Ti3CoPd2Ge3 (Amm2), +1% biaxial strain in the (001) plane, other dimensions held by PET-OMat-S (machine-learned potential) => strain energy 3.109 meV atom⁻¹, average in-plane normal stress (+ tensile, − compressive) 3.207 GPa
rhombohedral GeRu4Si3 (#146), ε_[1-100] = +1.2%, uniaxial by DFT (r2SCAN) => strain energy 1.634 meV atom⁻¹, uniaxial stress σ (positive in tension) 3.247 GPa